First-principles data

| Formula | Case | Theory | Remark | Initial-state O 1s binding-energy shift (relative to its element's mean in the defect-free film) [eV] | Initial-state O 1s binding-energy shift (relative to the same atom without the defect) [eV] |
|---|---|---|---|---|---|
| amorphous InGaZnO4 (cooled at 3 K/ps) | O atom (bonded to 2 In, 1 Ga and 1 Zn; 3.05 Å from the defect) at interstitial H (charge +1; as a hydroxyl; nearest metals Zn at 2.4 Å, In at 2.6 Å, In at 2.7 Å, Zn at 2.9 Å and Zn at 3.0 Å) | DFT-r2SCAN | not checked against measurements; a learned potential made the glass; without the cell's charged background, about 0.2 eV higher per unit of positive charge; with the core hole its sign may differ | 0.86 | 0.23 |